First-principles data

Q: What does DFT (r2SCAN) give for Rb2 Sb4 Zn5 (space group Cmcm, orthorhombic) (relaxed using the r2SCAN functional, b the shortest axis and c the longest) (remark: without dispersion, so weakly bound layers or chains may lie too far apart; its Fermi surface is small, so slight doping could change this greatly; it has a gap, or nearly one, in some functional, so may be no metal)?
A: The mean Fermi velocity is 4.69 ×10⁵ m/s.

Q: What does r2SCAN + SOC give for La2 Rh1 Si3 (space group P6/mmm, hexagonal) (r2SCAN-optimized geometry)?
A: The mean Fermi velocity is 4.40 ×10⁵ m/s.

Q: What does r2SCAN + SOC give for Pt3Sb (space group I4/mmm) (r2SCAN structure)?
A: The mean Fermi velocity is 3.28 ×10⁵ m/s.

Q: What does DFT (PBEsol) give for Pd4 Zr3 (space group R-3, rhombohedral) (r2SCAN-optimized geometry)?
A: The mean Fermi velocity is 2.94 ×10⁵ m/s.

Q: What does r2SCAN + SOC give for cubic antiperovskite Ca3AuN (r2SCAN-optimized geometry)?
A: The mean Fermi velocity is 5.20 ×10⁵ m/s.

Q: What does LAK give for beta-LiSn (space group I4_1/amd, tetragonal) (r2SCAN-optimized geometry)?
A: The mean Fermi velocity is 9.94 ×10⁵ m/s.

Q: What does LAK give for Ge2 Li1 Sr1 (space group Pnma, orthorhombic) (relaxed using the r2SCAN functional, b the shortest axis and c the longest)?
A: The mean Fermi velocity is 6.52 ×10⁵ m/s.

Task: estimate the DFT (r2SCAN) result for Mg2 Ni3 P1 (space group R-3m, rhombohedral) (r2SCAN-optimized geometry).
Answer: mean Fermi velocity 5.35 ×10⁵ m/s

Q: What does LAK give for post-perovskite NaIrO3 (structure optimized with r2SCAN, axes chosen so that b > c > a)?
A: The mean Fermi velocity is 3.10 ×10⁵ m/s.

Task: estimate the LAK result for hcp hafnium (space group P6_3/mmc, hexagonal) (r2SCAN-optimized geometry).
Answer: mean Fermi velocity 5.62 ×10⁵ m/s

Q: What does DFT (r2SCAN) give for Cu8 Rb3 S6 (space group C2/m, monoclinic) (r²SCAN geometry, b < c < a setting)?
A: The mean Fermi velocity is 2.21 ×10⁵ m/s.

Q: What does LAK give for hexagonal copper(I) phosphide (r2SCAN-optimized geometry)?
A: The mean Fermi velocity is 5.95 ×10⁵ m/s.